First-principles data

Crystal & Space group & Method & Result \\
\hline
tetragonal SrIrSi & P4/nmm, #129 & r2SCAN meta-GGA & r2SCAN resistivity of a square wire of width 8 nm at 300 K 31.5 micro-ohm cm \\
half-Heusler CuCdSb & - & r2SCAN meta-GGA & r2SCAN resistivity of a square wire of width 8 nm at 300 K 30.9 micro-ohm cm \\
tetragonal SrPd$_2$Zn$_2$ & I4/mmm, #139 & r2SCAN meta-GGA & r2SCAN resistivity of a square wire of width 8 nm at 300 K 23.2 micro-ohm cm \\
hexagonal LuCuSi & P$\bar{6}$m2, #187 & r2SCAN meta-GGA & r2SCAN resistivity of a square wire of width 8 nm at 300 K 29.2 micro-ohm cm \\
tetragonal Th$_3$Ti$_2$N$_6$ & I4/mmm, #139 & r2SCAN meta-GGA & r2SCAN resistivity of a square wire of width 8 nm at 300 K 98.6 micro-ohm cm \\
YSiH & Cmcm & r2SCAN meta-GGA & r2SCAN resistivity of a square wire of width 8 nm at 300 K 32.5 micro-ohm cm \\
trigonal Ca$_3$N & P$\bar{3}$m1, #164 & r2SCAN meta-GGA & r2SCAN resistivity of a square wire of width 8 nm at 300 K 16.1 micro-ohm cm; electron–phonon resistivity ρ$_e$-ph at 300 K times mass density 17.1 μΩ cm g/cm³ \\
hexagonal Th$_3$RuAl$_3$Si$_2$ & P$\bar{6}$2m, #189 & r2SCAN meta-GGA & r2SCAN resistivity of a square wire of width 8 nm at 300 K 69.0 micro-ohm cm \\
tetragonal Li$_2$CuSn$_2$ & I4$_1$/amd, #141 & r2SCAN meta-GGA & r2SCAN resistivity of a square wire of width 8 nm at 300 K 28.9 micro-ohm cm \\
hexagonal ThZr$_2$B$_6$ & P6/mmm, #191 & r2SCAN meta-GGA & r2SCAN resistivity of a square wire of width 8 nm at 300 K 31.9 micro-ohm cm \\
tetragonal Pd$_2$CdZn & P4/mmm, #123 & r2SCAN meta-GGA & r2SCAN resistivity of a square wire of width 8 nm at 300 K 14.5 micro-ohm cm \\
Ba2PtIrN2 & P4/mmm & r2SCAN meta-GGA & r2SCAN resistivity of a square wire of width 8 nm at 300 K 2.3 micro-ohm cm \\
beta1-NiZn & P4/mmm, #123 & r2SCAN meta-GGA & r2SCAN resistivity of a square wire of width 8 nm at 300 K 10.6 micro-ohm cm \\
tetragonal GeP & - & r2SCAN meta-GGA & r2SCAN resistivity of a square wire of width 8 nm at 300 K 15.1 micro-ohm cm \\
tetragonal Y$_2$SnSbTe$_2$ & P$\bar{4}$m2, #115 & r2SCAN meta-GGA & r2SCAN resistivity of a square wire of width 8 nm at 300 K 56.2 micro-ohm cm \\
hexagonal Ti$_2$SbS & P6$_3$/mmc, #194 & r2SCAN meta-GGA & r2SCAN resistivity of a square wire of width 8 nm at 300 K 51.5 micro-ohm cm \\
tetragonal Nb$_2$Te & P4/nmm, #129 & r2SCAN meta-GGA & r2SCAN resistivity of a square wire of width 8 nm at 300 K 164.2 micro-ohm cm \\
sodium cobalt phosphide NaCo2P2 & I4/mmm & r2SCAN meta-GGA & r2SCAN resistivity of a square wire of width 8 nm at 300 K 28.9 micro-ohm cm \\
Na3Pt7B2 & R-3m & r2SCAN meta-GGA & r2SCAN resistivity of a square wire of width 8 nm at 300 K 26.2 micro-ohm cm \\
ScZrTcPt & F-43m & r2SCAN meta-GGA & r2SCAN resistivity of a square wire of width 8 nm at 300 K 38.7 micro-ohm cm \\
BaRhH2 & P4/mmm & r2SCAN meta-GGA & r2SCAN resistivity of a square wire of width 8 nm at 300 K 8.9 micro-ohm cm \\
hexagonal TiTaS$_2$ & P$\bar{6}$m2, #187 & r2SCAN meta-GGA & r2SCAN resistivity of a square wire of width 8 nm at 300 K 23.2 micro-ohm cm \\
AlB2-type TiB$_2$ & P6/mmm, #191 & r2SCAN meta-GGA & r2SCAN resistivity of a square wire of width 8 nm at 300 K 30.1 micro-ohm cm \\
hexagonal CaCuZn$_3$Al & P$\bar{6}$m2, #187 & r2SCAN meta-GGA & r2SCAN resistivity of a square wire of width 8 nm at 300 K 18.7 micro-ohm cm \\